Formula; Symmetry; Case; Method; Remark; Result
C30H18; P21/c; at 2 GPa; MS1; -; reciprocal of the direction-averaged inverse hole effective mass 1.071 m_e
Ga2SSe; P2/m, #10; +1% [010] uniaxial strain, lateral dimensions fixed; DFT (PBEsol); -; "reciprocal of the direction-averaged inverse hole effective mass 0.574 m_e; energy relative to the unstrained structure 0.486 meV atom⁻¹; axial stress under uniaxial loading (tensile positive) 0.959 GPa"
F4H2Sr; Fddd, #70; -; DFT (PBEsol); -; "reciprocal of the direction-averaged inverse hole effective mass 4.875 m_e; modulus of rigidity (Hill average) 15.95 GPa; E_VRH 43.12 GPa; Voigt-Reuss-Hill Poisson ratio ν_VRH 0.352; longitudinal sound speed in the polycrystalline material 4.677 km s⁻¹"
F2O6ScSe2Y; Pm, #6; biaxially strained by -0.8% in the (010) plane; DFT (PBEsol); -; "reciprocal of the direction-averaged inverse hole effective mass 1.645 m_e; energy relative to the unstrained structure 1.128 meV atom⁻¹; mean in-plane stress σ_∥ (positive = tensile) -1.336 GPa"
CaO5Sr4; C2/m, #12; -; DFT (r2SCAN); -; reciprocal of the direction-averaged inverse hole effective mass 0.887 m_e
BaCaMnO4; I4mm, #107; -; vdW-DF; doubtful; reciprocal of the direction-averaged inverse hole effective mass 1.792 m_e
C2HgN2Se2; C2/m, #12; -; GLLB-SC; -; reciprocal of the direction-averaged inverse hole effective mass 1.239 m_e
C6H22Br4N2Sn; P-1, #2; pressurized to 1 GPa; rVV10; -; reciprocal of the direction-averaged inverse hole effective mass 2.026 m_e
C10H8As3O6V; C2, #5; -; r2SCAN+D3(BJ); doubtful; reciprocal of the direction-averaged inverse hole effective mass 4.302 m_e
Rb2Se5; C2/m, #12; -; DFT (PBEsol); -; "reciprocal of the direction-averaged inverse hole effective mass 0.468 m_e; modulus of rigidity (Hill average) 10.48 GPa; E_VRH 26.44 GPa; Voigt-Reuss-Hill Poisson ratio ν_VRH 0.262; longitudinal sound speed in the polycrystalline material 2.687 km s⁻¹"
BaSiTe3; C2/m, #12; -; DFT (PBEsol); -; reciprocal of the direction-averaged inverse hole effective mass 0.325 m_e
Ag2C2O6Pb; P-3, #147; with the lattice vectors of CaAg2C2O6; rev-vdW-DF2; -; reciprocal of the direction-averaged inverse hole effective mass 3.264 m_e